decomposition of surface-bound Rh(CH₂CHCH₂)₃ to surface-bound Rh(CH₂CHCH₂)₂(CH₂CHCH) and H on Rh(211) with 7.9 coadsorbed O atoms per nm², 1.78 nm² cell | rev-vdW-DF2 | C-H distance in the transition state (breaking bond) 1.48 Å | magnitude of the transition state's imaginary frequency (rigid slab) 730 cm-1 | net Bader charge on the adsorbate in the transition state 0.28 e | zero-point correction to the forward barrier -0.16 eV
conversion of adsorbed Ir(acac)(CO)₂ into Ir(CH₃C(O)CC(CH₃)O)(CO)₂* and H* on Ir(111) pre-covered with 5.0 C₂H₅ species nm⁻², 1.61 nm² cell, acac: acetylacetonate | rev-vdW-DF2 (remark: the barrier may be too low, as DFT didn't follow the whole path; DFT didn't follow the whole path) | C-H distance in the transition state (breaking bond) 1.70 Å | magnitude of the transition state's imaginary frequency (rigid slab) 673 cm-1 | net Bader charge on the adsorbate in the transition state -0.49 e | zero-point correction to the forward barrier -0.19 eV
reaction MoO2(acac)2* → MoO2(CH3C(O)CHC(CH2)O)(acac)* + H* on Mo(321) precovered with 1.2 acac per nm², 1.67 nm² cell, acac: acetylacetonate | rev-vdW-DF2 | C-H distance in the transition state (breaking bond) 1.48 Å | magnitude of the transition state's imaginary frequency (rigid slab) 983 cm-1 | net Bader charge on the adsorbate in the transition state -2.85 e | zero-point correction to the forward barrier -0.13 eV
the reaction CH3CCH2* → CH3CCH* + H* on Si/Ti-terminated C54-TiSi2(131) (axes a < b < c) | rev-vdW-DF2 | C-H distance in the transition state (breaking bond) 1.43 Å | magnitude of the transition state's imaginary frequency (rigid slab) 775 cm-1 | net Bader charge on the adsorbate in the transition state -1.73 e | zero-point correction to the forward barrier -0.10 eV
*CH₂CHNH₂ → *CHCHNH₂ + *H on NiAl(100) (Al-terminated) | rev-vdW-DF2 | C-H distance in the transition state (breaking bond) 1.85 Å | magnitude of the transition state's imaginary frequency (rigid slab) 883 cm-1 | net Bader charge on the adsorbate in the transition state -2.11 e | zero-point correction to the forward barrier -0.17 eV
reaction Zr(CH3O)(MeCp)2(CH3)* → Zr(CH3O)(MeCp)2(CH2)* + H* on Al-terminated D023-ZrAl3(110) | rev-vdW-DF2 | C-H distance in the transition state (breaking bond) 1.53 Å | magnitude of the transition state's imaginary frequency (rigid slab) 1155 cm-1 | net Bader charge on the adsorbate in the transition state -1.19 e | zero-point correction to the forward barrier -0.15 eV
reaction Cu(hfac)(cod)* → Cu(CF3C(O)CC(CF3)O)(cod)* + H* on Al/Cu-terminated η2-CuAl(001) (axes b < c < a), cod: 1,5-cyclooctadiene, hfac: hexafluoroacetylacetonate | rev-vdW-DF2 (remark: it probably has a faster way to split) | C-H distance in the transition state (breaking bond) 1.80 Å | magnitude of the transition state's imaginary frequency (rigid slab) 1159 cm-1 | net Bader charge on the adsorbate in the transition state -2.43 e | zero-point correction to the forward barrier -0.26 eV
the reaction Cu(dmap)2* → Cu(CH3N(CH3)CH2C(CH3)O)(dmap)* + H* on Al/Cu-terminated θ-CuAl2(101), dmap: 1-dimethylamino-2-propoxide | rev-vdW-DF2 (remark: the barrier may be far too high, as the path may not begin at the reactant's lowest pose; it probably has a faster way to split) | C-H distance in the transition state (breaking bond) 1.82 Å | magnitude of the transition state's imaginary frequency (rigid slab) 264 cm-1 | net Bader charge on the adsorbate in the transition state -1.76 e | zero-point correction to the forward barrier -0.19 eV
the reaction HCOOH* → COOH* + H* on Ru(10-15) precovered with 0.6 cymene per nm², 1.69 nm² cell, cymene: p-cymene | rev-vdW-DF2 (remark: the search may have missed a lower arrangement of the layer) | C-H distance in the transition state (breaking bond) 1.19 Å | magnitude of the transition state's imaginary frequency (rigid slab) 267 cm-1 | net Bader charge on the adsorbate in the transition state -0.48 e | zero-point correction to the forward barrier -0.08 eV
the reaction Ru(Me-amd)2(CO)2* → Ru(CH3NC(CH3)NCH2)(Me-amd)(CO)2* + H* on Al-terminated RuAl(100) precovered with 4.3 C2H5 per nm², 1.61 nm² cell, Me-amd: N,N'-dimethylacetamidinate | rev-vdW-DF2 | C-H distance in the transition state (breaking bond) 1.52 Å | magnitude of the transition state's imaginary frequency (rigid slab) 1350 cm-1 | net Bader charge on the adsorbate in the transition state -2.41 e | zero-point correction to the forward barrier -0.18 eV
dissociation of adsorbed Ni(CH₂CHCH₂)₂ into Ni(CH₂CHCH₂)(CH₂CHCH)* and H* on Si-terminated NiSi₂(111) bearing 5.2 CH₂CHCH₂ per nm², 1.15 nm² cell | rev-vdW-DF2 (remark: the layer has a lower arrangement that the search missed; the layer rearranges into a higher form than its reference, and a lower one may exist; the search may have missed a lower arrangement of the layer) | C-H distance in the transition state (breaking bond) 1.68 Å | magnitude of the transition state's imaginary frequency (rigid slab) 845 cm-1 | net Bader charge on the adsorbate in the transition state -1.41 e | zero-point correction to the forward barrier -0.12 eV
elementary step CHN(CH)CH₂CHN* → CHN(CH)CHCHN* + H* at the Co/Si-terminated (110) surface of CoSi₂ | rev-vdW-DF2 | C-H distance in the transition state (breaking bond) 1.38 Å | magnitude of the transition state's imaginary frequency (rigid slab) 768 cm-1 | net Bader charge on the adsorbate in the transition state -2.64 e | zero-point correction to the forward barrier -0.17 eV